Sm2MnRhO6 (P21/c) | r2SCAN | mass density: 7.84 g/cm3 | formation energy with respect to competing phases: 27 meV atom⁻¹
ordered AlSb<sub>0.5</sub>As<sub>0.5</sub> (No. 160) | r²SCAN+rVV10 | net magnetization: 0.00 Bohr magnetons per atom
As<sub>2</sub>Te<sub>2</sub>Se (No. 166) | r²SCAN+rVV10 | enthalpy of formation: -0.05 eV atom⁻¹
AlSc (No. 82) | r2SCAN (remark: the magnetic order is undecided) | net magnetization: 0.04 Bohr magnetons per atom
CoCaSi<sub>2</sub> (No. 63), (061) face, without spin polarization | r2SCAN | E<sub>vac</sub> − E<sub>F</sub>: 3.81 eV
double perovskite TiNiLa<sub>2</sub>O<sub>6</sub> | r2SCAN | enthalpy of formation: -3.21 eV atom⁻¹
wurtzite BP (No. 186), (10-10) face | r²SCAN+rVV10 | ionisation energy: 5.07 eV
CaBa<sub>2</sub>O<sub>3</sub> (No. 164) | r2SCAN | bulk modulus: 84 GPa
TcMo<sub>11</sub>Ge<sub>12</sub>Si<sub>12</sub> (No. 38) | r2SCAN | average volume per atom: 14.2 Å³ per atom
TlRhGeS4 (R-3) | HSE06 | calculated band gap E<sub>g</sub>: 1.93 eV
Ta<sub>2</sub>HfB<sub>2</sub>C<sub>2</sub> (No. 187), (0001) face | RPBE | E<sub>ad</sub> of O using RPBE: -2.04 eV
RuBiO<sub>4</sub> (No. 14) | r2SCAN | net magnetization: 0.00 Bohr magnetons per atom
Al<sub>16</sub>Cu<sub>16</sub>Si<sub>4</sub>O<sub>41</sub> (No. 1) | r²SCAN+U+rVV10 | monolayer ionization potential: 6.89 eV | work function difference ΔΦ between the two faces of a free-standing layer: 0.26 eV | calculated band gap increase from bulk to freestanding monolayer: 0.00 eV | 2D magnetization M<sub>2D</sub> of a freestanding layer: 9.4 μB per nm² | layer exfoliation energy: 17.3 meV Å⁻²
CsGe4Nb16Te16 (P4/m) | r²SCAN+rVV10 | modulus of rigidity (G): 13 GPa | Young's modulus E: 34 GPa
MoZr<sub>18</sub>Sc<sub>17</sub> (No. 149) | PBEsol | modulus of rigidity (G): 28 GPa | Young's modulus E: 75 GPa
Al<sub>6</sub>Mg<sub>4</sub>O<sub>12</sub>Te (No. 217) | r2SCAN | bulk modulus: 107 GPa
V<sub>7</sub>S<sub>15</sub> (No. 2) | r²SCAN+rVV10 | bulk modulus: 48 GPa
BaSrCuScO3Te (P4/nmm) | r²SCAN+rVV10 | enthalpy of formation: -2.66 eV atom⁻¹
monoclinic Ga2S3 (Cc) | HSE06 | net magnetization: 0.00 Bohr magnetons per atom
Mg<sub>9</sub>Te<sub>2</sub>Se<sub>5</sub>S<sub>2</sub> (No. 31) | r2SCAN | mass density: 3.20 g/cm3 | formation energy with respect to competing phases: 33 meV atom⁻¹ | cohesion energy: 3.53 eV atom⁻¹
Zr<sub>2</sub>Si (No. 140), (101) face | r2SCAN | E<sub>vac</sub> − E<sub>F</sub>: 3.26 eV
SnPb<sub>2</sub>HgCa<sub>2</sub>As<sub>2</sub>Se<sub>2</sub> (No. 166), (0001) face | r²SCAN+rVV10 | surface energy per unit area: 0.26 J m-2
V<sub>2</sub>O<sub>5</sub> (No. 115) | r²SCAN+U | enthalpy of formation: -2.28 eV atom⁻¹ [lab value: V2O5 (Pmmn): formation enthalpy = -1559 kJ/mol (298 K)]
Ta<sub>2</sub>SrO<sub>6</sub> (No. 136) | r2SCAN | mass density: 7.56 g/cm3 | formation energy with respect to competing phases: 153 meV atom⁻¹ | cohesion energy: 7.00 eV atom⁻¹
TiAlBiCaO<sub>6</sub> (No. 146) | r2SCAN | mass density: 6.19 g/cm3 | formation energy with respect to competing phases: 34 meV atom⁻¹ | cohesion energy: 5.82 eV atom⁻¹
AlLaCaO<sub>4</sub> (No. 107) | r2SCAN | modulus of rigidity (G): 90 GPa | Young's modulus E: 230 GPa
Mo<sub>2</sub>Ge<sub>2</sub>C (No. 194) | r2SCAN | mass density: 7.89 g/cm3 | cohesion energy: 5.33 eV atom⁻¹ | DOS(E<sub>F</sub>): 0.426 per eV per atom
AuPbAgO<sub>2</sub> (No. 15), (211) face | r2SCAN | surface energy per unit area: 0.43 J m-2
CuP<sub>15</sub> (No. 2), (001) face | r2SCAN | surface energy per unit area: 0.04 J m-2
ZrAl (P4/mmm) | r²SCAN with the RPA's correction | average E<sub>f</sub> of a set of vacancies after RPA correction: 1.85 eV
calcite-type InBO3 (R-3c), neutral O vacancy | r²SCANh | vacancy-induced Δμ<sub>tot</sub>: 0.00 μB
ZnAlP3 (Pnn2) | HSE06 | calculated smallest valence-to-conduction band separation at the same k-point: 1.97 eV